Computed values

1. freestanding (001)-oriented antipolar Pbca HfO2 thin film with a thickness of 6 cation layers, Miller indices refer to a 10.0 × 5.2 × 5.0 Å cell, 2 O per 52 Å² cell on each surface replaced by 2 F each: r2SCAN+rVV10 (remark: not checked against measurements; rough) triplet energy relative to the singlet 5.0 eV
2. 6-cation-layer brookite TiO2(001) slab in vacuum, indexed in a 9.2 × 5.4 × 5.1 Å basis, double-sided HCl adsorption, 2 per side per 50 Å² cell: r2SCAN+rVV10 (remark: not checked against measurements; rough) triplet energy relative to the singlet 3.1 eV
3. a free-standing (010) film of 6 cation layers cut from antipolar orthorhombic (Pbca) ZrO2, indexed on a 10.1 × 5.3 × 5.1 Å cell, with 2 H2O taken up on each face per 51 Å² cell: r2SCAN+rVV10 (remark: not checked against measurements; rough) triplet energy relative to the singlet 4.4 eV
4. M-phase (P21/c) Hf0.5Zr0.5O2 (-101) film with 8 layers of metal ions and vacuum on both sides, 3 additional O incorporated as peroxide at each surface, cell area 35 Å², Hf and Zr on alternating atomic planes: r2SCAN+rVV10 (remark: not checked against measurements; rough) triplet energy relative to the singlet 3.2 eV
5. a free-standing (001) film of 6 cation layers cut from β (C2/m) Ga2O3, indexed on a 12.2 × 3.0 × 5.8 Å cell, 2×1 cell, with 1 × (O replaced by 2 Cl) on each face per 37 Å² cell: r2SCAN+rVV10 (remark: not checked against measurements; rough) triplet energy relative to the singlet 3.4 eV
6. a free-standing (0001) film of 6 cation layers cut from wurtzite (P63mc) AlN, 2×2 cell, with 4 × (OH⁻ added on the positive face and H⁺ added on the negative face) per 33 Å² cell: r2SCAN+rVV10 (remark: not checked against measurements; unsure, as the film's gap is nearly or fully closed in r2SCAN+rVV10; rough) triplet energy relative to the singlet 1.2 eV
7. unsupported w-ZnO(0001) film (P6_3mc, 3 cation layers), 2×2 cell, with 1 × (O²⁻ added on the positive face and O²⁻ taken off on the negative face) per 36 Å² cell: r2SCAN+rVV10 (remark: not checked against measurements; rough) triplet energy relative to the singlet 2.0 eV
8. unsupported w-GaN(0001) film (P6_3mc, 4 cation layers), 2×2 cell, with 1 × (N³⁻ added on the positive face and N³⁻ taken off on the negative face) per 35 Å² cell: r2SCAN+rVV10 (remark: not checked against measurements; unsure, as the film's gap is nearly or fully closed in r2SCAN+rVV10; rough) triplet energy relative to the singlet 0.8 eV
9. unsupported 6-cation-layer slab model of the rutile (P42/mnm) SnO2 (101) surface, added O coverage of 1 per 27 Å² on each face, bound as peroxide: r2SCAN+rVV10 (remark: not checked against measurements; rough) triplet energy relative to the singlet 2.5 eV